DFT results

Calculations on Gd3GaO6 (R3) with hybrid DFT (HSE06) yield a K0 of 145 GPa.